Calculated properties

- orthorhombic Hf₂Fe₂Al in Cmmm, orthorhombic: r²SCAN with spin–orbit coupling magnetic anisotropy constant 2.58 MJ/m³, magnetic anisotropy energy 0.67 meV per magnetic atom, magnetic anisotropy field 14 T, magnetic hardness parameter 3.95, bound on the energy product 41 kJ/m³, spin magnetisation 0.46 T
- cubic VMnFe₆ in Pm3̄, cubic: DFT-r2SCAN log moment slope with log volume 0.94, hydrostatic bulk modulus 145 GPa
- triclinic CaAsO₃ in P1̄, triclinic: DFT-r2SCAN bulk over shear modulus 1.91, longitudinal sound speed 5.15 km/s, transverse sound speed 2.86 km/s, mean sound speed 3.19 km/s, Debye temperature 389 K, minimum lattice thermal conductivity 1.0 W/(m K)
- tetragonal Pr₂WC₂ in P4₂/mnm, tetragonal: DFT-r2SCAN states at the Fermi level 0.52 per eV per atom
- rhombohedral Y₄Ru₂CuZn in R3̄m, rhombohedral: DFT-r2SCAN plasma frequency 4.71 eV, rms Fermi velocity 5.19 ×10⁵ m/s, resistivity times mean free path 12.2 ×10⁻¹⁶ Ω m², lowest plasma frequency 4.65 eV, highest plasma frequency 4.74 eV, resistivity times mean free path along best axis 12.0 ×10⁻¹⁶ Ω m²
- tetragonal Co₃PtAl₄ in P4/mmm, tetragonal: DFT-r2SCAN nearest neighbours (Co–Al) 2.47 Å, nearest neighbours (Pt–Al) 2.57 Å
- tetragonal Y₃Ni₂Cu in P4/mmm, tetragonal: DFT-r2SCAN mean Bader charge (Y) 1.50 e, mean Bader charge (Ni) -1.56 e, mean Bader charge (Cu) -1.37 e
- tetragonal SrAg₉Zn₂ in I4₁/amd, tetragonal: DFT-r2SCAN mean Bader basin volume (Sr) 20.0 Å³, mean Bader basin volume (Ag) 19.9 Å³, mean Bader basin volume (Zn) 14.3 Å³